Crystal; System; Theory; Remark; Smallest-magnitude principal component of the indium-115 hyperfine interaction [MHz]; Indium-115 hyperfine tensor eigenvalue with the second-largest absolute value [MHz]; Largest-magnitude principal component of the indium-115 hyperfine interaction [MHz]
cubic In₂O₃; In-site Cr (Cr(In)), charge 0, spin 3/2, on the In site with 6 O at a mean 2.18 Å, about S6 symmetry, nucleus: In with 6 O at 2.13 to 2.24 Å, 3.81 Å from the atom with the most spin, mean of 6 alike; HSE06; the isotropic part lacks core polarization; 9.95; 10.1; 11.5